We ran HSE06 on cubic Pt3Rh intermetallic (space group Pm-3m, No. 221) (at 6 GPa) and found that its lowest ω_opt(Γ) (< 0 if imaginary) is 140.2 cm-1.

When cubic manganese iron silicide (Mn2FeSi) (space group F-43m, No. 216) (on the lattice of Mn2FeGe) is calculated with HSE03, the DOS near EF (about ±0.2 eV) is 0.523 states/eV per atom, the DOS spin polarization near EF is -61.91 % and the maximum atom-resolved spin moment is 4.172 μB.

We ran mBJ on monoclinic calcium selenide (CaSe2) (space group C2/c, No. 15) (on the lattice of SrSe2) and found that its calculated energy gap is 1.1 eV.

When tetragonal lithium scandium gallium sulfide (Li2ScGaS4) (space group I-4, No. 82) is calculated with PBEsol (remark: doubtful), the orientationally averaged effective hole mass (harmonic average) is 1.640 m₀.